DFT results

We ran scalar-relativistic LDA on the argon–mercury neutral-atom pair in isolation (ΔE = E$_{pair}$ − ΣE_atom, lowest electronic state identified) (remark: not checked against measurements) and found that its interaction energy at a separation of 2.2 Å is 1.854 eV, its interaction energy at a separation of 2.4 Å is 0.880 eV, its interaction energy at a separation of 2.6 Å is 0.381 eV, its interaction energy at a separation of 2.8 Å is 0.133 eV, its interaction energy at a separation of 3 Å is 0.016 eV and its interaction energy at a separation of 3.25 Å is -0.040 eV.
We ran scalar-relativistic CCSD(T) on the rhodium–xenon neutral-atom pair in isolation (ΔE = E$_{pair}$ − ΣE_atom, lowest electronic state identified) (remark: not checked against measurements) and found that its interaction energy at a separation of 2.6 Å is -0.269 eV.
When an isolated pair of neutral F and Kr atoms (lowest electronic state found, relative to the separate atoms) is calculated with scalar-relativistic ωB97M-V (remark: not checked against measurements), the interaction energy at a separation of 0.45 Å is 913.2 eV, the interaction energy at a separation of 0.5 Å is 679.5 eV, the interaction energy at a separation of 0.6 Å is 397.7 eV, the interaction energy at a separation of 0.7 Å is 236.1 eV, the interaction energy at a separation of 0.8 Å is 138.7 eV and the interaction energy at a separation of 0.9 Å is 81.96 eV.
We ran scalar-relativistic MP2 on the potassium–tantalum neutral-atom pair in isolation (ΔE = E$_{pair}$ − ΣE_atom, lowest electronic state identified) (remark: not checked against measurements) and found that its interaction energy at a separation of 0.45 Å is 2568.3 eV, its interaction energy at a separation of 0.5 Å is 1835.9 eV, its interaction energy at a separation of 0.6 Å is 1008.7 eV, its interaction energy at a separation of 0.7 Å is 594.3 eV, its interaction energy at a separation of 0.8 Å is 359.3 eV and its interaction energy at a separation of 0.9 Å is 222.0 eV.
When an isolated pair of neutral Y atoms (lowest electronic state found, relative to the separate atoms) is calculated with scalar-relativistic Hartree-Fock (remark: not checked against measurements), the interaction energy at a separation of 1.3 Å is 65.25 eV, the interaction energy at a separation of 1.4 Å is 44.83 eV, the interaction energy at a separation of 1.5 Å is 31.05 eV, the interaction energy at a separation of 1.6 Å is 21.62 eV, the interaction energy at a separation of 1.8 Å is 10.54 eV and the interaction energy at a separation of 2 Å is 5.190 eV.
When the vanadium–selenium neutral-atom pair in isolation (ΔE = E$_{pair}$ − ΣE_atom, lowest electronic state identified) is calculated with scalar-relativistic CCSD(T) (remark: not checked against measurements), the interaction energy at a separation of 0.9 Å is 176.2 eV, the interaction energy at a separation of 1 Å is 111.4 eV, the interaction energy at a separation of 1.1 Å is 70.39 eV, the interaction energy at a separation of 1.3 Å is 28.24 eV, the interaction energy at a separation of 1.4 Å is 16.88 eV and the interaction energy at a separation of 1.5 Å is 9.323 eV.
We ran scalar-relativistic MP2 on the nitrogen–osmium neutral-atom pair in isolation (ΔE = E$_{pair}$ − ΣE_atom, lowest electronic state identified) (remark: not checked against measurements; lacks spin-orbit coupling, which matters here) and found that its interaction energy at a separation of 0.8 Å is 131.7 eV, its interaction energy at a separation of 0.9 Å is 71.72 eV, its interaction energy at a separation of 1 Å is 37.69 eV, its interaction energy at a separation of 1.1 Å is 17.88 eV, its interaction energy at a separation of 1.2 Å is 6.196 eV and its interaction energy at a separation of 1.3 Å is -0.734 eV.
When the chlorine–copper neutral-atom pair in isolation (ΔE = E$_{pair}$ − ΣE_atom, lowest electronic state identified) is calculated with scalar-relativistic LDA (remark: not checked against measurements), the interaction energy at a separation of 0.2 Å is 9300.6 eV, the interaction energy at a separation of 0.25 Å is 5796.6 eV, the interaction energy at a separation of 0.3 Å is 3746.3 eV, the interaction energy at a separation of 0.35 Å is 2507.3 eV, the interaction energy at a separation of 0.4 Å is 1746.6 eV and the interaction energy at a separation of 0.45 Å is 1264.7 eV.